DFT results

r²SCAN+rVV10 run on monoclinic (P21/c) Hf0.5Zr0.5O2 with Ga on 9.38% of the cation sites and P on 9.38% of the cation sites, stress-free, one quasi-random Hf13Zr13Ga3P3O64 cell finished: effective coordination number of Ga = 5.1, mean bond length of gallium atoms = 1.971 angstrom, effective coordination number of Hf = 6.3, mean bond length of hafnium atoms = 2.106 angstrom, effective coordination number of Zr = 6.4, mean bond length of zirconium atoms = 2.127 angstrom
DFT-r2SCAN run on polar Pca2₁ HfO2 with cation-site fractions of 6.25% Mg and 6.25% W, zero stress, single Hf28Mg2W2O64 SQS, lowest-energy unconstrained switching path found, 32 f.u. reversed (remark: not checked against measurements) finished: polarization switching barrier = 47.3 meV per formula unit
r²SCAN+rVV10 run on F/Nb(110) with 9.8 F atoms nm⁻² adsorbed on the originally clean surface, 0.92 nm² supercell finished: mean net atomic charge (Bader) of added F with 3 Nb neighbours = -0.77 e, d(F-Nb), mean for added F bonded to 3 Nb = 2.238 angstrom
LC-ωPBE-D3(BJ)/SMD//B3LYP-D4 run on aqueous cleavage of the Si-N bond of Si(OSi(OH)3)(OH)2-NHSiH3 (a cluster model of nitride with silica on it) by OH⁻ with N(CH3)4⁺, 3 more waters included explicitly, 1 mol dm⁻³ etchant with its components already associated, proceeds associatively (remark: this method missed its lab check; the change with temperature is unreliable; ωB97M-V's Si-N barriers are far below those from measured etch rates) finished: base-10 logarithm of the per-bond Eyring rate in s⁻¹ at 80 °C and a pre-associated etchant concentration of 1 mol L⁻¹ = 5.2